Simulation summary

When monoclinic Cd2Ge2AsP3 in C2 (temperature: 300) is calculated with Boltzmann equation in r²SCAN+rVV10, the mean lattice thermal conductivity in r2SCAN with dispersion forces at 300 K is 10.23 W/(m K), the lattice thermal conductivity in its worst direction at 300 K by the Boltzmann equation in r2SCAN is 9.65 W/(m K), the ratio of the best direction's lattice thermal conductivity to the worst's at 300 K by the Boltzmann equation in r2SCAN is 1.13, the mean width of the phonons, as a share of their frequency, at 300 K by the Boltzmann equation in r2SCAN is 0.84 % and the share of the lattice thermal conductivity that is tunnelling between modes at 300 K by the Boltzmann equation in r2SCAN is 0.51 %.
We ran HSE06 on monoclinic BiP5 in P21/m and found that its calculated band gap is 0.0 eV.